## Si_2O≡Si• center near the interface in model 2 of HfO$_2$/SiO$_2$ on Si(001), 0.5 Å into the Si from interface 1, the upper (001) face of Si against SiO2, total charge 0, reaction: Si• + H2 → Si-H + H
DFT-HSE06 results
remark: one path at one site in one model; the released atom ends up bonded, not free; this method missed its lab check
initial-state energy relative to the isolated neutral dangling bond and gas-phase H$_2$: -0.01 eV
E$_{TS}$ − E(DB⁰) − E(H$_2$, gas): 0.86 eV
energy of the final state with respect to the neutral dangling bond plus free H$_2$: -1.02 eV
reaction energy at infinite separation of reactants and products: 0.89 eV

## Si dangling bond backed by two O and one Si near the SiO$_2$/Si(110) interface, 1.4 Å into the amorphous SiO2 from interface 1, total charge 0, reaction: Si• + H2 → Si-H + H
LC-ωPBE results
remark: one path at one site in one model; the released atom ends up bonded, not free; the same calculation in HSE06 missed its lab check
initial-state energy relative to the isolated neutral dangling bond and gas-phase H$_2$: 0.17 eV
E$_{TS}$ − E(DB⁰) − E(H$_2$, gas): 0.95 eV
energy of the final state with respect to the neutral dangling bond plus free H$_2$: 0.30 eV
reaction energy at infinite separation of reactants and products: 0.62 eV

## N dangling bond bonded to three Ga, close to the interface of SiO$_2$ on polar Al$_{0.25}$Ga$_{0.75}$N faces, 0.9 Å into the Al0.25Ga0.75N from interface 2, the N face, (000-1), of Al0.25Ga0.75N against SiO2, total charge 0, reaction: N• + H2 → N-H + H
HISS results
remark: one path at one site in one model; not checked against measurements
initial-state energy relative to the isolated neutral dangling bond and gas-phase H$_2$: -0.01 eV
energy of the final state with respect to the neutral dangling bond plus free H$_2$: -0.45 eV
reaction energy at infinite separation of reactants and products: -0.47 eV

## C dangling bond (backed by three C) near the interface of SiO2 on diamond(111), 0.7 Å into the diamond from interface 1, total charge 0, reaction: C• + H2 → C-H + H
RPBE results
remark: one path at one site in one model; not checked against measurements
initial-state energy relative to the isolated neutral dangling bond and gas-phase H$_2$: 0.28 eV
E$_{TS}$ − E(DB⁰) − E(H$_2$, gas): 0.93 eV
energy of the final state with respect to the neutral dangling bond plus free H$_2$: 0.50 eV
reaction energy at infinite separation of reactants and products: 0.32 eV